First-principles data

Compound & System & Method & Remark & Arrhenius activation energy of desorption of the gaseous product (250 °C) [eV] & Log10 of the rate constant of desorption of the gaseous product in s⁻¹ (250 °C) \\
\hline
amorphous Si$_{3}$N$_{4}$ surface with 4.3 NH$_{2}$ nm⁻² and 4.3 NH nm⁻² & reaction N-H* + HfCp2Cl2 → N-Hf(C5H5)2Cl* + HCl (HfCp2Cl2 = dichlorobis(cyclopentadienyl)hafnium), in-plane cell area 1.16 nm², pressure of the gas 10 Pa & transition-state theory on HSE06-D3(BJ)//r2SCAN+rVV10 & not checked against measurements; its edge-sharing tetrahedra may be unusually reactive; one patch of a glass that a learned potential made; the adsorbed by-product has given its proton to another atom; the slab has a lower form & 1.22 & 4.8 \\
methyl-functionalized amorphous SiO$_{2}$ (model of SiOCH) with 2.8 Si-CH$_{3}$/nm² and 1.4 OH/nm² & reaction [C4H10O3Si]H* + Ru(EtCp)2 → [C4H10O3Si]Ru(EtCp)* + EtCpH (Ru(EtCp)2 = bis(ethylcyclopentadienyl)ruthenium) at a full inhibitor layer of butyltrihydroxysilane (bound by Si(nBu)(OH)3 → SiC4H11O3* + H*; 2.8 per nm²), less one molecule per cell,, in-plane cell area 1.45 nm², pressure of the gas 10 Pa & transition-state theory on ωB97M-V//r2SCAN+rVV10 & not checked against measurements; one patch of a glass that a learned potential made; the separated products may be too high; the slab may have a lower form; with estimated vibrations & 1.11 & 8.6 \\
amorphous TiO$_{2}$ surface with an OH density of 4.1 nm⁻² & reaction OH* + BuSH → SBu* + H2O (BuSH = butanethiol), in-plane cell area 1.46 nm², pressure of the gas 10 Pa & transition-state theory on optB88-vdW//r2SCAN+rVV10 & not checked against measurements; one patch of a glass that a learned potential made & 0.64 & 10.7 \\
amorphous HfO$_{2}$ surface with an OH density of 6.7 nm⁻² & reaction O-H* + MoOF4 → O-MoOF3* + HF, in-plane cell area 1.19 nm², pressure of the gas 10 Pa & transition-state theory on rev-vdW-DF2//r2SCAN+rVV10 & not checked against measurements; one patch of a glass that a learned potential made & 0.63 & 10.9 \\
amorphous Al2O3 with 7.2 OH per nm² & reaction [C2H3O2]* + Mo(cht)(CO)3 → [C2H3O2]Mo(cht)(CO)2* + CO (Mo(cht)(CO)3 = tricarbonyl(cycloheptatriene)molybdenum) at a full inhibitor layer of acetic acid (bound by AcOH + OH* → C2H3O2* + H2O; 5.4 per nm²), less one molecule per cell,, 1.11 nm² cell, gas at 10 Pa & transition-state theory on ωB97M-V//r2SCAN+rVV10 & not checked against measurements; one patch of a glass that a learned potential made; the reference layer relaxed to a lower form; the slab has a lower form; with estimated vibrations & 0.26 & 11.8 \\